* gas-phase dissociative electron attachment e⁻ + AuCl(CNMe) → Au(CNMe)⁻ (as loosely held pieces) + Cl, CNMe: methyl isocyanide: CCSD(T)//ωB97X-D3(BJ) (remark: not checked against measurements) 0 K thermochemical threshold energy 2.85 eV
* the gas-phase dissociative electron attachment e⁻ + TeCl(OiPr) → Te(OiPr)⁻ + Cl: ωB97M-V//ωB97X-D3(BJ) (remark: not checked against measurements) 0 K thermochemical threshold energy 0.85 eV
* gas-phase ion-pair formation e⁻ + Cu(acac)(PH3) → Cu(acac)⁻ + PH3⁺ + e⁻, acac: acetylacetonato: PBE0-D3(BJ)//ωB97X-D3(BJ) (remark: not checked against measurements) 0 K thermochemical threshold energy 10.74 eV
* the gas-phase dissociative electron attachment e⁻ + OsOF3 → OsOF2 + F⁻: CCSD(T)//ωB97X-D3(BJ) (remark: not checked against measurements; some of this molecule's thresholds have a large triples correction) 0 K thermochemical threshold energy 0.16 eV
* gas-phase ion-pair formation e⁻ + tBuNHNH2 → NHtBu⁺ (rearranged) + NH2⁻ + e⁻, parent molecule: tert-butylhydrazine: B2GP-PLYP-D3(BJ)//ωB97X-D3(BJ) (remark: not checked against measurements) 0 K thermochemical threshold energy 6.88 eV
* gas-phase dissociative electron attachment e⁻ + GaH2Ph → GaHPh + H⁻: PBE0-D3(BJ)//ωB97X-D3(BJ) (remark: not checked against measurements) 0 K thermochemical threshold energy 2.73 eV
* gas-phase ion-pair formation e⁻ + NiCl2(NCMe) → NiCl(NCMe)⁺ + Cl⁻ + e⁻, NCMe: acetonitrile: r²SCAN-D4//ωB97X-D3(BJ) (remark: not checked against measurements) 0 K thermochemical threshold energy 7.14 eV
* gas-phase reaction e + SbF₅ → SbF₄ + F⁺ + 2e: r²SCAN-D4//ωB97X-D3(BJ) (remark: not checked against measurements) 0 K thermochemical threshold energy 21.67 eV